| crystal | space group | case | method | remark | result |
|---|---|---|---|---|---|
| ordered Ba0.5Ca0.5Cl2 | No. 14 | - | r²SCAN+rVV10 | - | density 3.38 g/cm³; energy above competing phases 15 meV/atom; cohesive energy 4.52 eV/atom |
| Nd3GaO6 | No. 36 | - | DFT-HSE06 | 4f levels left out | theoretical band gap 5.3 eV |
| HfFeCo | No. 74 | double counting: fixed, kelvin: 600 | PBEsol+DMFT at 600 K with a fixed double counting, paramagnetic | - | paramagnet's gap by DMFT 0.0 eV; mass enhancement by DMFT 2.0; electronic heat capacity coefficient γ by DMFT, per formula unit 21.8 mJ/(mol K²); paramagnet's largest lasting local moment along one axis by DMFT 1.0 μB; largest instantaneous local moment along one axis by DMFT 2.03 μB |
| SnTaS2 | P63/mmc | - | DFT-PBE | - | formation energy -0.9 eV per atom |
| RuCl2F | Immm | - | r²SCAN+rVV10 | - | density 4.19 g/cm³; energy above competing phases 26 meV/atom; cohesive energy 3.70 eV/atom; states at Fermi level 0.48 per eV per atom |
| N3S4Cl | No. 63 | - | r²SCAN+D4 | - | density 2.16 g/cm³; energy above competing phases 405 meV/atom |
| TiP2 | No. 12 | - | DFT-r2SCAN | - | magnetic moment 0.0 μB per atom |
| Fe3NiAs4 | Pmc21 | - | DFT-r2SCAN | - | volume 14 Å³ per atom |
| GdScBe2Si2 | P-6m2 | - | DFT-r2SCAN | - | shear modulus 88.7 GPa; Young's modulus 205 GPa |
| Rb2CdF4 | I4/mmm | - | r²SCAN+rVV10 | - | magnetic moment 0.0 μB per atom |
| Co3(P2O7)2 | No. 14 | - | r²SCAN+U | - | theoretical least direct gap 0.86 eV |
| Cs2RbIrCl6 | No. 65 | element: Rb | PET-MAD, harmonic (on a structure that the potential relaxed and DFT didn't) | - | lowest optical phonon at Γ (negative if imaginary) by a learned potential -55 cm⁻¹; highest phonon at Γ without the LO shift by a learned potential 340 cm⁻¹; lowest phonon among the waves that double the cell (negative if imaginary) by a learned potential -55 cm⁻¹; most imaginary phonon (negative, or 0 if there is none) by a learned potential -55 cm⁻¹; top of the phonon spectrum by a learned potential 341 cm⁻¹ |
| ordered Ba0.5Sr0.5O | No. 123 | start: r²SCAN | G₀W₀@r²SCAN | - | least direct gap by G0W0 from r2SCAN 3.75 eV; excess of the least direct gap over the band gap by G0W0 from r2SCAN 0.00 eV |
| ordered Na1.5Li0.5WO4 | No. 166 | - | DFT-HSE06 | - | theoretical band gap 6.8 eV |
| K2FeO4 | No. 164 | - | DFT-r2SCAN | - | magnetic moment 0.0 μB per atom |
| Tl2MoBr6 | No. 12 | - | r²SCAN+U | - | density 5.69 g/cm³ |
| KFe2F6 | No. 65 | - | DFT-r2SCAN | - | formation energy -2.7 eV per atom |
| LaAlF6 | No. 225 | - | r²SCAN0 | - | theoretical least direct gap 10.49 eV; density 3.32 g/cm³; energy above competing phases 87 meV/atom |
| CrVO2F | No. 9 | - | r²SCAN+rVV10 | - | magnetic moment 0.2 μB per atom |
| Tl2PdBr5Cl | No. 8 | - | r²SCAN+rVV10 | - | volume 29 Å³ per atom |
| TiV4C4 | No. 87 | - | DFT-r2SCAN | - | shear modulus 161 GPa; Young's modulus 394 GPa |
| GdAuSn | F-43m | - | DFT-r2SCAN | - | formation energy -0.9 eV per atom |
| TlPrHg2Te4 | No. 164 | - | r²SCAN+rVV10 | - | density 7.33 g/cm³ |
| NiTiWO6 | P312 | - | r²SCAN+U | - | density 6.63 g/cm³; energy above competing phases 91 meV/atom |